Calculated properties

LaFeCo3B [No. 191] by r²SCAN + SOC => Fe orbital moment for magnetization along the a axis 0.057 Bohr magnetons
Fe2Bi3 [No. 167] by r²SCAN + SOC => orbital moment per Bi atom (M ∥ c) 0.006 Bohr magnetons, Bi orbital moment for magnetization along the a axis 0.009 Bohr magnetons